Computed values

compound  space group  method  direction-averaged hole mass [m₀]
Ra<sub>2</sub>PbTiO<sub>6</sub>  P4mm, No. 99  r2SCAN, averaged at 300 K, over all directions  1.78
HgCd<sub>3</sub>As<sub>2</sub>Br<sub>2</sub>  Pmma, No. 51  r2SCAN+rVV10, averaged at 300 K  0.50